formula, case, method, remark, quadrupole coupling C_Q of ¹⁷O [MHz]
amorphous indium-gallium oxide (1:5 In:Ga), "O atom (bonded to 3 Ga; 3.11 Å from the defect) at an O vacancy holding one H (charge -1; as H on metal; the missing O was bonded to 1 In and 2 Ga; nearest metals Ga at 1.3 Å, Ga at 2.0 Å, In at 2.2 Å, Ga at 3.5 Å and Ga at 3.6 Å)", LAK on r2SCAN geometries, "such values missed their lab check; a learned potential made the glass; metals trap two of the electrons, and in HSE06 such forms are almost never as stable as charge +1", 5.06